Calculated properties

- Si3Ge (P-4m2) with Al on 6.25% of the Ge sites (7.5×10²⁰ cm⁻³), ordered alloy, periodic array of neutral dopants, at the undoped r2SCAN lattice, no spin-orbit coupling: HSE06 on r2SCAN geometries (remark: not checked against measurements) number of free holes per dopant 1, calculated band gap of the undoped host 0.908 eV
- AsH₃ adsorbate on a clean RuAl(110) substrate, coverage 1.00 per nm², reacted: split into AsH (on Al and Ru) and 2 × H (on Ru), 2 As-H bonds opened: r2SCAN+rVV10 (remark: this method missed its lab check; other products may be lower) reactive adsorption energy from the gas (negative if exothermic) -3.65 eV
- hydroxylated m-HfO₂(-111) (2.3 terminal OH nm⁻², 2.3 bridging OH nm⁻²), reaction O-H* + Si(nPr)Cl3 → O-Si(nPr)Cl2* + HCl (first ligand exchange), 1.31 nm² cell: rev-vdW-DF2//r2SCAN+rVV10 (remark: not checked against measurements; that state lies past the path's highest saddle) adsorption energy before reaction (negative if bound) -1.13 eV
- OH-terminated amorphous SiO₂ (4.1 OH nm⁻²), reaction [C2H3O2]* + Hf(MeCp)2Me(OMe) → Me* + [C2H3O2]Hf(MeCp)2(OMe) (Hf(MeCp)2Me(OMe) = methoxo(methyl)bis(methylcyclopentadienyl)hafnium) at a full inhibitor layer of acetic acid (bound by AcOH + OH* → C2H3O2* + H2O; 3.4 per nm²), 1.45 nm² cell, gas at 10 Pa: transition-state theory on rev-vdW-DF2//r2SCAN+rVV10 (remark: not checked against measurements; an unconfirmed saddle; one patch of a glass that a learned potential made; the separated products may be too high; the slab has a lower form; with estimated vibrations) log10 of the net rate per site in s⁻¹, ignoring competing reactions (150 °C) -17.5, log10 of the net rate per site in s⁻¹, ignoring competing reactions (250 °C) -14.8, log10 of the net rate per site in s⁻¹, ignoring competing reactions (350 °C) -12.9
- InP, cobalt atom occupying an indium lattice site, charge -1, 3 unpaired electrons: r²SCAN displacement of Co from the lattice site 0.01 Å
- OH/NH-covered β-Si₃N₄(0001), with 6.0 OH nm⁻² and 6.0 NH nm⁻², H2 adsorbed on a full inhibitor layer of bis(dimethylamino)dimethylsilane (bound by SiMe2(NMe2)2 + H* → SiC4H12N* + C2H7N; 2.0 per nm²), 1.50 nm² cell: transition-state theory on ωB97M-V//r2SCAN+rVV10 (remark: r2SCAN+rVV10 missed its lab check on layers' densities and losses; the slab has a lower form) log10 of the rate constant of molecular desorption in s⁻¹ (150 °C) 11.5, log10 of the rate constant of molecular desorption in s⁻¹ (250 °C) 11.4, log10 of the rate constant of molecular desorption in s⁻¹ (350 °C) 11.3, log10 of the rate constant of molecular desorption in s⁻¹ (450 °C) 11.2
- MoSi₂ (#139), diffusion of interstitial germanium: RPBE on r2SCAN geometries (remark: not checked against measurements; may not be converged with the cell's size; a lower, disordered structure isn't counted) solution energy at the highest saddle (against bulk Ge) 6.58 eV
- the 180° domain wall on (010) in polar orthorhombic (Pca21) ZrO2, with the tetragonal pattern kept and the polar layers shifted by half a cell, strained across the polar axis by +3% along a and 0% along b: HSE06 on r2SCAN+rVV10 geometries (remark: not checked against measurements) wall energy 180 mJ/m²
- Ru (P63/mmc), (30-34) surface, unreconstructed, terrace ending in a close pair of planes, vicinal to (10-11), second lowest-energy edge termination in PBEsol, whose least coordinated atom is Ru with 7 neighbours: LDA on rescaled PBEsol geometries (remark: not checked against measurements) work function 5.1 eV [expt.: Ru (hexagonal close packed, P63/mmc): work function = 4.71 eV]
- F on O's site in amorphous In-Ga-Zn oxide (In:Ga:Zn = 4:1:1), at an O site originally bonded to Ga at 2.00 Å, Zn at 2.07 Å, In at 2.27 Å, In at 2.30 Å, Fermi level at the conduction band minimum, against ½F2 and ½O2: DD-PBE0 (remark: a learned potential made the glass; not checked against measurements; one site in one model) formation energy (charge +1) -1.37 eV
- the aqueous cleavage of the Si-Si bond of Si(SiH3)F2-SiH3 (a cluster model of silicon) by HF2⁻, 3 further explicit waters, etchant at 1 mol/L, associative path: B3LYP-D4/C-PCM (remark: this method missed its lab check) Gibbs energy rise at 25 °C (between the two points that set ωB97M-V's barrier) 79.0 kJ/mol
- bare Mo(110), reaction MoO2Cl2 → MoO2Cl* + Cl* at a full inhibitor layer of ethanol (bound by EtOH → C2H5O* + ½ H2; 5.9 per nm²), less one molecule per cell,, 1.54 nm² cell: r2SCAN+rVV10 (remark: not checked against measurements; an unconfirmed saddle; the reference layer relaxed to a lower form) transition-state energy (relative to the separated reactants) -4.46 eV, activation barrier (from the adsorbed state) 0.01 eV
- bare W(110), reaction [S]* + HfCl4 → Cl* + [S]HfCl3* at a full inhibitor layer of benzenethiol (bound by PhSH → C6H5* + S* + ½ H2; 2.0 per nm²), 1.48 nm² cell, gas at 10 Pa: transition-state theory on rev-vdW-DF2//r2SCAN+rVV10 (remark: not checked against measurements; the product can fall back, so it assumes a further step that takes 1 s; with estimated vibrations) log10 of the net rate per site in s⁻¹, ignoring competing reactions (150 °C) -2.8, log10 of the net rate per site in s⁻¹, ignoring competing reactions (250 °C) -4.9, log10 of the net rate per site in s⁻¹, ignoring competing reactions (350 °C) -6.4
- aqueous cleavage of the As-O bond of As(OH)2-OAs(OH)2 (a cluster model of the native oxide of a III-V compound of As) by OH⁻, 3 further explicit waters, etchant at 1 mol/L, associative path: r2SCAN-D4/SMD//B3LYP-D4 (remark: this method missed its lab check) Gibbs energy of the reactant complex relative to the separated reactants (25 °C) -18.8 kJ/mol, Gibbs energy of the first transition state relative to the separated reactants (As-O forms, 25 °C) 27.4 kJ/mol, Gibbs energy of the intermediate relative to the separated reactants (adduct, 25 °C) 21.5 kJ/mol, Gibbs energy of the second transition state relative to the separated reactants (As-O breaks, 25 °C) 38.9 kJ/mol, Gibbs energy of the product complex relative to the separated reactants (25 °C) -20.9 kJ/mol
- WS₂ (2H polytype, P63/mmc) containing 7.7×10²⁰ Ta atoms per cm³ on 4.17% of its W lattice sites, bulk layered crystal, periodic array of neutral dopants, at the undoped r2SCAN+rVV10 lattice, no spin-orbit coupling: TASK on r2SCAN+rVV10 geometries (remark: the same calculation in HSE06 missed its lab check) optical effective mass along c (undoped host with as many holes in rigid bands) 0.923 m_e, optical effective mass perpendicular to c (undoped host with as many holes in rigid bands) 0.698 m_e
- gaseous MoCl(NCMe), name: (acetonitrile)chloromolybdenum: CCSD(T)//ωB97X-D3(BJ) (remark: not checked against measurements) anion vertical detachment energy 1.68 eV